{"compound": "K₂TlSc₃F₁₂", "space_group": "R-3m, rhombohedral", "method": "r²SCAN", "formation energy [eV per atom]": -3.7}
{"compound": "Ti₅Ge₄", "space_group": "Pnma, orthorhombic", "method": "r²SCAN", "formation energy [eV per atom]": -0.7}
{"compound": "YAsSe", "space_group": "I4/mmm", "method": "r²SCAN", "formation energy [eV per atom]": -1.6}
{"compound": "YbAuAs", "space_group": "P6₃/mmc, hexagonal", "method": "r²SCAN", "formation energy [eV per atom]": -1.0}
{"compound": "Rb2LiCuCl4", "space_group": "Fddd", "method": "r2SCAN+rVV10", "formation energy [eV per atom]": -1.8}
{"compound": "KEu₂CuS₆", "space_group": "Fddd, orthorhombic", "method": "r²SCAN", "formation energy [eV per atom]": -1.3}
{"compound": "Zr₃Ir₂PtAl₃", "space_group": "P-62m, hexagonal", "method": "r²SCAN", "formation energy [eV per atom]": -1.1}
{"compound": "Co(PF6)2", "space_group": "P-1", "method": "r2SCAN+U+rVV10", "formation energy [eV per atom]": -2.7}
{"compound": "Mg₃Au₂In", "space_group": "Pmc2₁, orthorhombic", "method": "r²SCAN", "formation energy [eV per atom]": -0.5}
{"compound": "NiPd(BO₃)₂", "space_group": "R-3, rhombohedral", "method": "r2SCAN+U", "formation energy [eV per atom]": -1.8}
{"compound": "CaYCu₂Sn₂", "space_group": "P-3m1, trigonal", "method": "r²SCAN", "formation energy [eV per atom]": -0.6}
{"compound": "C₈H₂₂Br₂Si₃", "space_group": "C2/c, monoclinic", "method": "r2SCAN+rVV10", "formation energy [eV per atom]": -0.2}